Computed values

formula  space group  system  functional  remark  result
rhombohedral Hf1 S6 Sn2  No. 148  -  PET-OMat-S+D3(BJ) (machine-learned potential)  -  bulk elastic modulus 41 GPa
V6CuNi  Pm-3  -  r2SCAN+SOC  -  electronic density of states near the Fermi level (within about 0.2 eV) 1.468 states/eV per atom
TiMnIrNi  Pmmm  -  r2SCAN+rVV10  not the ground state  magnetic moment 0.95 μB/atom
HfZrSbP  R3m  -  HISS  -  theoretical band gap 0.00 eV
orthorhombic Ba4 Bi1 Cl5  No. 71  -  r2SCAN+D3(BJ)-ATM  -  V/N 38.1 Å³ per atom
hexagonal O3 Pd1 Ra1  No. 186  -  r2SCAN+D3(BJ)  -  formation energy -1.63 eV/atom
CaMgAsH  P4/nmm  -  HSE06 hybrid DFT  -  theoretical direct band gap 1.960 eV
tetragonal Co1 Mo1  No. 123  biaxial ε∥ = -2%, (001) plane  PET-OMat-S (machine-learned potential)  -  V/N 12.6 Å³ per atom